DFT results

At the r2SCAN level, a neutral Co vacancy (VCo) in Ni9CoZr2 in P4/mmm (48 atoms per supercell, pure elements as reference) shows a formation enthalpy of 1.06 eV.

According to r2SCAN, the neutral C interstitial (C(i)) in Y8PSe4S3 in R-3m (32 atoms per supercell, pure elements as reference) has a formation enthalpy of 2.27 eV.